Simulation summary

MgBrAt (C2/m, monoclinic), nanosheet, 2 layers
functional: HSE06+D3
ionization potential (IP): 6.36 eV